Relaxed structures from a DFT study of Zn on Ti's site in SrTiO3 (I4/mcm)

They can include metastable forms and reference structures, such as a clean host or a free molecule. Learned potentials proposed many of the starting structures, and made any amorphous part.

A periodic cell (O78Sr26Ti25Zn, charge -1, net moment 1 μB), relaxed in HSE06:
130
Lattice="11.0356 -5.5178 0 8.2767 8.2767 3.913 -2.7588 2.759 11.7386" pbc="T T T"
Zn 0.004 0.004 0.039
Sr 11.056 -2.774 1.931
Sr 2.759 -0.01 1.94
Sr 8.292 -0.001 1.94
O 8.264 -2.67 2.001
O 5.429 -0.105 2.012
O 10.969 -0.102 2.02
Sr 5.529 2.742 1.951
O 2.814 2.918 2.02
O 6.774 6.896 3.722
O 1.284 1.414 3.839
O 9.55 -4.204 3.927
Ti 8.313 -2.756 3.872
Ti 5.541 0.001 3.882
Ti 11.048 -0.001 3.887
O 4.032 1.313 3.907
O 9.551 1.291 3.927
O 15.08 1.298 3.917
O 6.8 1.403 3.87
O 12.309 1.392 3.917
Ti 2.8 2.779 3.889
Ti 8.299 2.769 3.887
Ti 13.795 2.798 3.893
Ti 5.541 5.557 3.855
Ti 11.014 5.561 3.867
O 9.632 6.757 3.876
O 9.656 -1.459 4.033
O 6.895 -1.341 4.002
O 12.409 -1.35 4.016
O 12.446 4.138 4.013
O 15.176 4.076 4.039
O 6.914 4.157 4.003
O 4.142 -1.456 4.05
O 9.681 4.034 4.057
O 4.137 4.06 4.121
Sr 13.82 0.006 5.843
Sr 16.589 2.767 5.823
Sr 8.293 5.528 5.83
Sr 13.8 5.528 5.836
O 8.196 -2.859 5.898
Sr 11.061 -2.77 5.85
Sr 2.772 0 5.851
Sr 8.272 -0.005 5.857
O 5.485 0.099 5.911
O 2.649 2.634 5.928
O 8.204 2.641 5.926
O 13.74 2.643 5.929
Sr 5.537 2.759 5.857
Sr 11.052 2.762 5.856
O 5.564 5.643 5.922
O 11.049 5.584 5.925
O 10.958 0.018 5.962
O 8.166 8.115 5.994
O 4.036 4.182 7.748
Ti 8.227 -2.865 7.762
O 6.755 -1.446 7.774
Ti 5.548 -0.013 7.794
Ti 11.099 0.02 7.843
Ti 2.79 2.755 7.79
Ti 8.306 2.756 7.79
Ti 13.845 2.779 7.794
O 1.274 4.08 7.846
O 6.796 4.071 7.825
O 12.322 4.061 7.835
O 9.557 4.171 7.774
O 15.078 4.179 7.759
Ti 5.559 5.524 7.788
Ti 11.062 5.52 7.791
Ti 8.307 8.275 7.789
O 9.522 -1.375 7.873
O 4.13 1.434 7.903
O 9.657 1.422 7.93
O 15.182 1.417 7.922
O 9.677 6.92 7.929
O 1.371 1.324 7.991
O 6.899 1.313 7.956
O 12.421 1.312 7.958
O 6.897 6.819 8.031
O 8.473 -2.465 9.658
O 5.424 -0.076 9.814
O 10.969 -0.088 9.83
Sr 2.761 0.006 9.771
Sr 8.275 0.035 9.798
Sr -0.005 2.745 9.778
Sr 5.528 2.746 9.762
Sr 11.041 2.752 9.777
O 2.773 2.862 9.835
O 8.267 2.853 9.836
O 13.836 2.879 9.836
O 5.424 5.385 9.842
O 10.975 5.395 9.836
Sr 2.776 5.501 9.781
Sr 8.3 5.514 9.774
Sr 13.776 5.512 9.754
Sr 5.537 8.235 9.763
O 8.305 8.362 9.844
O 12.357 1.464 11.643
Ti 11.015 -0.07 11.732
Ti 5.566 -0.008 11.703
O 4.041 1.344 11.749
O 1.313 1.407 11.683
O 6.803 1.447 11.692
O 9.579 1.361 11.744
Ti 13.755 2.696 11.715
Ti 2.798 2.755 11.708
Ti 8.306 2.764 11.711
Ti 5.548 5.505 11.703
Ti 11.056 5.52 11.705
O 9.574 6.831 11.729
O 4.07 6.859 11.743
O 6.818 6.912 11.68
O 12.299 6.949 11.701
Ti 8.308 8.274 11.705
O 6.867 -1.272 11.796
O 1.425 4.21 11.827
O 6.912 4.186 11.839
O 12.441 4.2 11.832
O 6.885 9.649 11.782
O 4.155 4.082 11.898
O 9.661 4.09 11.876
O 9.76 -1.355 11.953
O 15.194 4.107 11.976
O 13.668 2.584 13.736
Sr 11.037 2.769 13.684
Sr 8.29 5.519 13.686
Sr 13.771 5.538 13.685
O 8.227 8.127 13.733
Sr 5.528 8.241 13.696
O 5.524 5.599 13.754
O 11.026 5.58 13.753

A periodic cell (O78Sr26Ti25Zn), relaxed in HSE06:
130
Lattice="11.0356 -5.5178 0 8.2767 8.2767 3.913 -2.7588 2.759 11.7386" pbc="T T T"
Ti 11.052 -5.458 0.05
O 5.546 -0.044 1.932
O 8.285 -2.781 1.955
Sr 11.042 -2.716 1.987
Sr 2.751 0.013 2.007
O 10.967 0.059 2.023
O 2.8 2.726 1.955
Sr 8.254 -0.028 2.072
Sr 5.445 2.781 2.054
O 9.603 -4.235 3.9
O 4.214 -1.467 3.887
O 9.712 -1.483 3.941
O 6.972 -1.356 3.923
O 12.473 -1.347 3.903
Ti 11.027 0.062 3.878
O 4.082 1.27 3.906
O 9.567 1.296 3.948
O 15.079 1.254 3.863
O 1.307 1.409 3.855
O 6.822 1.417 3.908
Ti 2.758 2.808 3.95
O 4.195 4.029 3.946
O 9.738 4.032 3.897
O 15.29 3.981 3.927
O 6.965 4.193 3.927
O 12.521 4.196 3.927
O 9.563 6.745 3.889
O 6.802 6.961 3.861
Ti 8.29 -2.724 3.968
Ti 5.502 0.024 3.967
O 12.342 1.42 3.954
Ti 8.255 2.776 3.983
Ti 13.847 2.814 3.98
Ti 10.994 5.535 3.958
Ti 5.518 5.579 3.978
O 5.534 -0.03 5.848
O 2.721 2.681 5.847
O 8.274 2.733 5.842
O 11.059 5.518 5.831
O 5.507 5.563 5.84
O 8.254 8.217 5.846
O 8.281 -2.832 5.865
Sr 11.038 -2.708 5.881
Sr 2.784 0.008 5.891
Sr 8.275 0.016 5.913
O 11.014 -0.022 5.904
Sr 13.785 0.046 5.876
O 13.823 2.715 5.867
Sr 5.518 2.777 5.898
Sr 11.027 2.764 5.91
Sr 16.571 2.792 5.913
Sr 8.268 5.531 5.905
Sr 13.805 5.516 5.912
O 6.834 4.085 7.743
O 4.086 4.156 7.736
O 6.881 -1.475 7.812
O 9.636 -1.433 7.813
Ti 11.032 0.031 7.817
O 1.421 1.325 7.849
O 6.956 1.314 7.812
O 12.446 1.303 7.834
O 4.202 1.404 7.805
O 15.214 1.402 7.84
O 1.356 4.063 7.806
O 12.37 4.058 7.782
O 9.628 4.164 7.771
O 15.121 4.156 7.822
O 9.723 6.922 7.801
Ti 8.264 -2.751 7.872
Ti 5.471 -0.012 7.866
O 9.687 1.383 7.878
Ti 2.784 2.835 7.853
Ti 8.235 2.774 7.897
Ti 13.808 2.793 7.877
Ti 11.059 5.528 7.851
Ti 5.531 5.557 7.897
O 6.938 6.816 7.858
Ti 8.291 8.332 7.872
Sr 8.399 5.546 9.644
Sr 5.496 2.713 9.721
O 8.191 2.868 9.728
O 11.071 5.495 9.738
Sr 2.684 5.55 9.747
O 8.299 -2.79 9.767
O 11.058 -0.093 9.777
Sr 2.773 -0.012 9.815
O 5.532 -0.035 9.765
Sr 8.277 0.009 9.778
Sr -0.007 2.791 9.793
O 2.809 2.759 9.753
Sr 11.021 2.773 9.791
O 13.777 2.758 9.765
O 5.444 5.418 9.757
Sr 13.788 5.536 9.816
Sr 5.508 8.311 9.781
O 8.316 8.27 9.76
O 7.049 -1.279 11.729
O 9.587 1.123 11.72
O 3.986 1.177 11.721
O 1.277 1.478 11.694
O 6.668 1.531 11.736
O 12.302 1.46 11.703
Zn 8.364 2.673 11.748
O 4.404 3.881 11.741
O 15.236 4.019 11.748
O 9.821 4.083 11.73
O 1.589 4.218 11.737
O 12.521 4.216 11.748
O 7.228 5.371 11.731
O 4.003 6.762 11.697
O 6.871 6.784 11.681
O 9.646 6.857 11.691
O 12.407 6.949 11.712
O 6.909 9.528 11.733
Ti 11.036 0.031 11.754
Ti 5.533 0.102 11.788
Ti 2.706 2.726 11.784
Ti 13.746 2.823 11.797
O -1.224 3.936 11.76
Ti 5.269 5.478 11.806
Ti 10.969 5.492 11.788
Ti 8.384 8.355 11.785
O 13.779 2.692 13.671
Sr 11.015 2.782 13.72
O 5.434 5.483 13.672
O 11.039 5.535 13.689
Sr 13.788 5.551 13.729
O 8.307 8.21 13.673
Sr 5.492 8.307 13.76
Sr 8.374 5.545 13.863

A periodic cell (O78Sr26Ti25Zn, charge -1, net moment 1 μB), relaxed in HSE06:
130
Lattice="11.0356 -5.5178 0 8.2767 8.2767 3.913 -2.7588 2.759 11.7386" pbc="T T T"
Ti 11.03 -5.494 0.046
O 5.559 -0.047 1.938
O 8.27 -2.752 1.957
Sr 11.04 -2.742 1.984
Sr 2.746 -0.009 2.003
O 10.982 0.067 2.016
O 2.796 2.767 1.956
Sr 8.261 -0.051 2.073
Sr 5.442 2.763 2.059
O 15.095 1.285 3.835
O 9.614 -4.198 3.877
O 4.212 -1.437 3.902
O 9.717 -1.441 3.941
O 6.968 -1.33 3.946
O 12.472 -1.32 3.92
Ti 11.037 0.003 3.873
O 4.088 1.311 3.888
O 9.579 1.334 3.921
O 1.327 1.436 3.855
O 6.836 1.446 3.904
Ti 2.754 2.738 3.944
O 15.287 3.999 3.932
O 9.745 4.064 3.911
O 9.574 6.771 3.863
O 6.822 6.985 3.863
Ti 8.288 -2.776 3.957
Ti 5.512 -0.032 3.956
O 12.362 1.439 3.958
Ti 8.251 2.723 3.98
Ti 13.845 2.781 3.976
O 4.208 4.07 3.955
O 6.969 4.223 3.96
O 12.518 4.214 3.954
Ti 5.509 5.521 3.981
Ti 10.991 5.504 3.955
O 8.288 2.723 5.849
O 5.498 5.606 5.846
O 11.047 5.56 5.837
O 8.301 -2.832 5.87
Sr 11.035 -2.727 5.867
Sr 2.791 -0.012 5.883
O 5.524 0.004 5.854
Sr 8.281 -0.011 5.907
O 11.002 0.012 5.904
Sr 13.784 0.023 5.862
O 2.736 2.682 5.854
Sr 5.52 2.747 5.893
Sr 11.028 2.736 5.904
O 13.847 2.708 5.871
Sr 16.567 2.774 5.903
Sr 8.267 5.508 5.894
Sr 13.807 5.496 5.902
O 8.275 8.217 5.851
O 6.837 4.095 7.719
O 4.086 4.164 7.734
O 6.877 -1.471 7.791
O 9.636 -1.425 7.811
Ti 11.03 0.012 7.815
O 6.945 1.314 7.819
O 12.44 1.316 7.84
O 4.195 1.407 7.83
Ti 2.79 2.829 7.849
O 1.355 4.071 7.784
O 12.377 4.078 7.754
O 9.625 4.165 7.771
O 15.133 4.174 7.827
Ti 11.062 5.5 7.844
O 9.719 6.94 7.831
Ti 8.257 -2.767 7.865
Ti 5.48 -0.015 7.858
O 1.422 1.333 7.858
O 9.679 1.384 7.904
O 15.213 1.411 7.874
Ti 8.244 2.768 7.892
Ti 13.803 2.769 7.871
Ti 5.53 5.542 7.892
O 6.937 6.841 7.868
Ti 8.29 8.286 7.87
Sr 8.395 5.534 9.644
Sr 5.5 2.709 9.726
O 8.175 2.892 9.73
Sr 2.681 5.542 9.744
O 11.085 5.478 9.745
O 8.292 -2.755 9.768
O 11.078 -0.103 9.78
Sr 2.777 -0.024 9.819
O 5.543 -0.05 9.768
Sr 8.272 -0.007 9.775
Sr -0.02 2.777 9.796
O 2.803 2.794 9.759
Sr 11.018 2.757 9.79
O 13.761 2.794 9.772
O 5.468 5.403 9.763
Sr 13.788 5.516 9.814
Sr 5.504 8.302 9.776
O 8.303 8.309 9.768
O 9.595 1.133 11.695
O 3.99 1.191 11.701
O 1.286 1.497 11.693
O 6.669 1.53 11.735
O 12.31 1.476 11.7
Zn 8.362 2.671 11.742
O 15.243 4.028 11.748
O 9.823 4.084 11.733
O 7.235 5.387 11.746
O 4.008 6.77 11.664
O 6.876 6.798 11.678
O 9.647 6.863 11.663
O 12.402 6.953 11.705
O 7.052 -1.269 11.753
Ti 11.018 0.005 11.75
Ti 5.532 0.091 11.779
Ti 2.701 2.72 11.778
Ti 13.729 2.808 11.794
O 4.419 3.889 11.756
O -1.21 3.955 11.769
O 1.602 4.237 11.762
O 12.525 4.225 11.783
Ti 5.274 5.485 11.799
Ti 10.971 5.492 11.782
Ti 8.39 8.355 11.783
O 6.911 9.537 11.762
O 13.808 2.685 13.672
Sr 11.014 2.761 13.727
O 5.426 5.533 13.672
Sr 13.782 5.536 13.738
O 11.022 5.568 13.689
O 8.328 8.2 13.675
Sr 5.484 8.294 13.769
Sr 8.374 5.528 13.886

A periodic cell (O78Sr26Ti25Zn), relaxed in HSE06:
130
Lattice="11.0356 -5.5178 0 8.2767 8.2767 3.913 -2.7588 2.759 11.7386" pbc="T T T"
Sr 11.07 -2.755 1.949
Sr 8.301 -0.003 1.945
O 8.378 -2.765 1.984
O 5.386 -0.052 2.013
O 10.937 -0.07 2.035
Sr 2.764 0.01 1.95
Sr 5.521 2.736 1.953
O 2.852 2.857 2.016
O 6.833 6.848 3.684
Ti 8.314 -2.762 3.846
O 1.326 1.367 3.845
Ti 5.545 5.561 3.847
O 9.67 6.844 3.823
O 6.867 -1.398 3.902
Ti 5.539 -0.003 3.884
Ti 11.044 -0.002 3.909
O 12.353 1.34 3.942
O 6.852 1.352 3.883
Ti 2.804 2.784 3.897
Ti 8.29 2.767 3.894
Ti 13.779 2.798 3.909
Ti 11.002 5.569 3.871
O 9.594 -4.173 4.019
O 4.106 -1.419 4.039
O 12.37 -1.399 3.963
O 4.084 1.346 3.981
O 9.604 1.332 3.993
O 15.131 1.338 3.955
O 6.875 4.107 3.962
O 12.398 4.093 3.988
O 15.143 4.111 4.04
Zn 8.265 8.271 4.046
O 9.611 -1.428 4.052
O 4.099 4.092 4.127
O 9.635 4.092 4.052
Sr 8.264 0.021 5.848
Sr 13.827 0.006 5.849
Sr 16.557 2.756 5.835
Sr 8.281 5.526 5.843
Sr 13.784 5.531 5.835
O 8.092 -2.865 5.89
Sr 11.072 -2.778 5.854
Sr 2.768 0.007 5.86
O 5.554 0.012 5.912
O 2.608 2.675 5.928
O 8.182 2.675 5.926
O 13.716 2.661 5.928
Sr 5.535 2.755 5.854
Sr 11.04 2.775 5.854
O 5.603 5.617 5.919
O 11.04 5.582 5.911
O 10.976 -0.055 5.992
O 8.108 8.144 6.014
Ti 8.138 -2.931 7.693
O 4.086 4.138 7.745
O 15.127 4.136 7.718
Ti 5.552 -0.019 7.804
O 4.104 1.388 7.813
Ti 2.804 2.755 7.783
Ti 8.308 2.764 7.789
Ti 13.853 2.798 7.795
O 9.597 4.14 7.773
Ti 5.561 5.522 7.785
Ti 11.042 5.534 7.787
Ti 8.299 8.284 7.816
O 6.788 -1.452 7.879
O 9.546 -1.429 7.901
Ti 11.144 0.066 7.87
O 6.877 1.332 7.947
O 9.638 1.395 7.884
O 15.156 1.38 7.885
O 1.334 4.126 7.923
O 6.838 4.096 7.865
O 12.364 4.104 7.857
O 9.642 6.883 7.898
O 1.335 1.359 7.983
O 12.409 1.362 7.969
O 6.872 6.837 8.041
O 9.045 -1.986 9.153
Sr 13.719 5.529 9.731
Sr 5.535 8.192 9.749
Sr 2.756 0.001 9.769
O 5.359 0.003 9.809
O 10.944 -0.028 9.825
Sr 8.249 0.169 9.843
Sr 0.175 2.717 9.846
O 2.84 2.791 9.843
Sr 5.531 2.75 9.762
O 8.303 2.824 9.844
Sr 11.035 2.772 9.791
O 13.896 2.889 9.848
O 5.403 5.404 9.847
O 10.957 5.419 9.835
Sr 2.792 5.49 9.794
Sr 8.294 5.515 9.777
O 8.335 8.326 9.852
O 6.852 -1.348 11.598
O 12.408 1.411 11.628
Ti 10.996 -0.079 11.723
Ti 5.577 -0.028 11.688
O 1.372 1.346 11.699
O 6.856 1.391 11.7
Ti 2.831 2.744 11.737
Ti 13.73 2.683 11.725
Ti 8.304 2.785 11.734
Ti 5.545 5.507 11.705
Ti 11.04 5.531 11.708
O 6.866 6.857 11.69
O 12.336 6.906 11.712
Ti 8.298 8.279 11.716
O 6.806 9.59 11.741
O 4.105 1.376 11.85
O 9.627 1.402 11.804
O 6.874 4.131 11.804
O 1.38 4.154 11.759
O 12.406 4.152 11.796
O 4.118 6.893 11.787
O 9.615 6.865 11.765
O 9.698 -1.33 11.924
O 4.121 4.116 11.904
O 9.624 4.127 11.883
O 15.165 4.138 12.11
O 13.616 2.581 13.741
Sr 11.022 2.761 13.699
Sr 8.288 5.524 13.696
Sr 13.687 5.532 13.709
O 8.222 8.145 13.73
Sr 5.532 8.176 13.705
O 11.039 5.546 13.761
O 5.559 5.553 13.761

A periodic cell (O78Sr26Ti25Zn, charge -2), relaxed in HSE06:
130
Lattice="11.0356 -5.5178 0 8.2767 8.2767 3.913 -2.7588 2.759 11.7386" pbc="T T T"
Sr 11.061 -2.785 1.945
Sr 2.757 -0.008 1.932
Sr 5.536 2.757 1.95
O 8.226 -2.657 1.989
O 5.451 -0.101 2.006
O 10.992 -0.108 1.999
Sr 8.301 -0.015 1.958
O 2.754 2.878 2.013
O 9.531 -4.229 3.888
Ti 8.316 -2.771 3.938
Ti 5.552 0.003 3.897
Ti 11.065 0.005 3.885
O 3.999 1.282 3.889
O 9.522 1.268 3.892
O 15.036 1.258 3.889
O 1.26 1.447 3.897
O 6.768 1.437 3.878
O 12.287 1.437 3.872
Ti 2.797 2.762 3.891
Ti 8.309 2.771 3.888
Ti 13.81 2.791 3.888
Ti 5.537 5.549 3.883
Ti 11.026 5.559 3.878
O 9.607 6.705 3.877
O 6.716 6.915 3.873
Zn 8.279 8.27 3.925
O 4.174 -1.482 4.04
O 9.693 -1.477 4.008
O 6.919 -1.304 4.009
O 12.444 -1.315 4.017
O 9.718 3.999 4.038
O 15.218 4.038 4.015
O 6.942 4.184 4.027
O 12.488 4.173 4.031
O 4.168 4.021 4.058
Sr 16.596 2.764 5.848
Sr 8.296 5.536 5.834
O 8.226 -2.858 5.86
Sr 11.043 -2.764 5.871
Sr 2.785 0 5.861
Sr 8.293 -0.02 5.866
Sr 13.811 -0.003 5.853
O 5.472 0.109 5.911
O 11.014 0.093 5.905
O 8.226 2.642 5.922
O 13.768 2.633 5.914
O 2.701 2.654 5.929
Sr 5.544 2.759 5.861
Sr 11.069 2.754 5.859
Sr 13.821 5.521 5.858
O 5.489 5.598 5.936
O 11.029 5.59 5.93
O 8.243 8.144 5.997
O 9.551 -1.296 7.749
O 6.768 -1.445 7.76
Ti 5.558 -0.006 7.818
Ti 11.061 -0.021 7.799
Ti 13.831 2.748 7.797
Ti 2.795 2.757 7.805
Ti 8.317 2.756 7.797
O 6.772 4.049 7.813
O 12.298 4.041 7.805
O 1.253 4.055 7.807
O 4.009 4.207 7.803
O 9.531 4.202 7.788
O 15.049 4.198 7.773
Ti 5.559 5.518 7.806
Ti 11.081 5.515 7.803
Ti 8.319 8.27 7.797
Ti 8.299 -2.781 7.88
O 6.93 1.295 7.946
O 12.454 1.291 7.919
O 15.215 1.446 7.943
O 4.165 1.463 7.927
O 9.688 1.454 7.929
O 1.415 1.293 7.96
O 6.928 6.795 7.978
O 9.707 6.951 7.964
O 8.251 -2.648 9.701
O 5.46 -0.089 9.809
O 11.01 -0.079 9.81
Sr 2.78 -0.001 9.782
Sr 8.298 -0.039 9.795
Sr 5.539 2.746 9.774
Sr 11.061 2.73 9.77
Sr -0.018 2.754 9.795
O 13.766 2.845 9.818
O 2.726 2.861 9.834
O 8.251 2.858 9.83
O 5.467 5.4 9.843
O 11.004 5.386 9.835
Sr 2.765 5.511 9.775
Sr 8.311 5.51 9.776
Sr 13.83 5.497 9.783
Sr 5.535 8.282 9.792
O 8.252 8.362 9.85
Ti 11.037 -0.062 11.719
Ti 5.576 -0.005 11.747
O 4.002 1.314 11.713
O 9.543 1.323 11.713
O 1.275 1.447 11.704
O 6.768 1.491 11.699
O 12.317 1.494 11.698
Ti 13.797 2.718 11.712
Ti 2.803 2.754 11.718
Ti 8.317 2.751 11.713
Ti 5.559 5.511 11.714
Ti 11.081 5.511 11.712
O 4.027 6.816 11.715
O 9.547 6.81 11.703
O 6.776 6.969 11.718
O 12.29 6.973 11.702
Ti 8.32 8.27 11.715
O 6.906 -1.224 11.838
O 15.217 4.055 11.818
O 1.461 4.248 11.838
O 6.949 4.234 11.849
O 6.949 9.725 11.82
O 9.799 -1.395 11.86
O 4.194 4.047 11.873
O 9.696 4.06 11.859
O 12.471 4.231 11.853
O 13.752 2.632 13.735
Sr 11.056 2.757 13.678
Sr 8.302 5.521 13.686
Sr 13.839 5.523 13.704
O 11.013 5.601 13.739
O 8.264 8.136 13.735
Sr 5.52 8.3 13.699
O 5.49 5.61 13.75
